Within MS1, CsKLi₂ZrS₄ in P2, #3 is found to have a computed band gap of 3.56 eV.
Within r2SCAN+SOC, PdCuAsO in P4/nmm, #129 is found to have a DOS within ~0.2 eV of EF of 0.534 states/eV per atom.
Within M06-SX, SnZr₃STe₇ in P3m1, #156 ((0001)-plane biaxial strain: -3.6%, cell clamped out of plane) is found to have a DOS within ~0.4 eV of EF of 0.195 states/eV per atom.
Within r2SCAN, MgZn4O5 in R-3m (remark: doubtful) is found to have a reciprocal of the direction-averaged inverse hole effective mass of 1.110 m_e.
Within vdW-DF3-opt2, MgYAu2Ga2 in P-3m1 is found to have a cell volume per atom of 19.1 Å3/atom.
CaYZn4 in Immm was studied in PBEsol (remark: without LO-TO splitting), where its highest phonon wavenumber at q = 0 (without LO–TO splitting) equals 213 cm^-1.
IrCo₄ in I4/m, #87 was studied in r2SCAN, where its net magnetic moment μ equals 1.73 μB per atom.
Within SevenNet-l3i5 (machine-learned potential), LiBa2O6I in Fm-3m is found to have a cell volume per atom of 14.3 Å3/atom.
Within PBEsol+DMFT, CrVCoSi in F4̄3m, #216 is found to have a maximum PM-phase persistent d-shell moment of 0.097 Bohr magnetons, a largest instantaneous d-shell magnetic moment of 1.791 Bohr magnetons and a quasi-particle mass in units of the bare band mass of 1.236.
Within mBEEF, Sn₄SiGe₃ in Pmm2, #25 (under +6.75% shear between [001] and [100]) is found to have a DOS within ~0.2 eV of EF of 0.086 states/eV per atom.
Within HSE06, Co₄Si in I4/m, #87 (under uniaxial strain of -1.5% in the [001] direction) is found to have a cell volume per atom of 11.4 Å3/atom.
cobalt monophosphide (CoP) in I4₁md, #109 was studied in PBEsol, where its DOS within ~0.2 eV of EF equals 0.838 states/eV per atom and its mean carrier speed at the Fermi energy equals 2.769 10⁵ m/s.
Within PBEsol, IrSnS in P21/c is found to have an effective mass of electrons of 1.66 m_e.
Within PBEsol, Li2InYSe4 in P2/m (remark: doubtful) is found to have an εs of 25.7.
Within r2SCAN, Mg₂BeBN₃ in P6₃/mmc, #194 is found to have an effective mass of electrons of 0.36 m_e.
CsCdTlCl6 in P312 (+1.5% biaxial strain in the (0001) plane, other dimensions held) was studied in PBEsol, where its strain energy equals 2.072 meV per atom and its avg. in-plane stress (+ = tension) equals 0.635 GPa.
Pd5Zn2Cu in I4/mmm (on the lattice of Pd5Au2Cu) was studied in r2SCAN, where its mean distance to the closest neighbouring atom equals 2.758 Å and its average Zn-site bond length (12 nearest neighbors) equals 2.780 Å.
Mg₂CoSn in P6₃/mmc, #194 (under uniaxial strain of -2% in the [112̄0] direction) was studied in PBEsol, where its lowest q = 0 optical phonon frequency ν_opt (minus sign if imaginary) equals 82.38 cm^-1.
Cs₃K₂AgSb₂ in R3̄m, #166 was studied in r2SCAN (remark: doubtful), where its reciprocal of the direction-averaged inverse hole effective mass equals 1.242 m_e.
TiAuIn₂ in P4/mmm, #123 was studied in BLYP, where its lowest q = 0 optical phonon frequency ν_opt (minus sign if imaginary) equals 35.81 cm^-1.
Within HSE06, Ta₂VSi₂C₅ in P3m1, #156 is found to have a computed band gap of 0.00 eV.
Within PBEsol, cadmium diarsenide (CdAs₂) in I4₁22, #98 ((001)-plane biaxial strain: -3%, cell clamped out of plane) is found to have a strain energy of 14.38 meV per atom and an avg. in-plane stress (+ = tension) of -3.126 GPa.
Sc₃HF₂Br₃I₃ in Cm, #8 was studied in B3LYP, where its computed band gap equals 3.29 eV.
Within HSE06, TaNb₂Pd₃ in P4/mmm, #123 is found to have a computed band gap of 0.00 eV.
Within r2SCAN, ScSbO₄ in P2₁/c, #14 is found to have a cell volume per atom of 11.8 Å3/atom.
Within HSE06, HgZn₃Se₄ in R3m, #160 (keeping the HgZn₃S₄ lattice) is found to have a computed direct band gap of 1.573 eV.
Within r2SCAN, BaSc₂Y in P4/mmm, #123 is found to have a lowest q = 0 optical phonon frequency ν_opt (minus sign if imaginary) of 57.16 cm^-1.
Within HSE06, Zr2PdZn in P4/mmm is found to have a computed band gap of 0.00 eV.
V₂SSe₂Te in P3m1, #156 was studied in rVV10, where its enthalpy of formation equals -0.62 eV/atom.
Within r2SCAN, MgHg₃Se₄ in I4̄2m, #121 is found to have a lowest q = 0 optical phonon frequency ν_opt (minus sign if imaginary) of 19.51 cm^-1, an isotropic average of the lattice thermal conductivity tensor at 300 K of 0.559 W/m·K, a κL along the c axis at 300 K of 0.585 W/m·K and an isotopically pure lattice thermal conductivity κ_pure at 300 K, averaged over x, y and z of 0.560 W/m·K.
LuAu₄ in I4/mmm, #139 was studied in PET-OMAD-S (machine-learned potential), where its lowest q = 0 optical phonon frequency ν_opt (minus sign if imaginary) equals -25.29 cm^-1.
LaInN in P4/nmm, #129 was studied in MACE-MPA-0 (machine-learned potential), where its enthalpy of formation equals -0.74 eV/atom.